We ran r2SCAN on Hf2Zr2O (P4/mmm) and found that its atomic volume is 18.5 Å³/atom. When Ba₂Zn₅Ge₃ (Ibam, #72) is calculated with r²SCAN+rVV10, the shear modulus is 38 GPa and the modulus of elasticity is 95 GPa. When Nb₄CoGe (P4/mcc, #124) is calculated with r2SCAN, the shear modulus is 106 GPa and the modulus of elasticity is 269 GPa. When TaW₃B₄(111) surface (Pmm2, #25) is calculated with r2SCAN, the surface energy γ is 2.57 J m-2.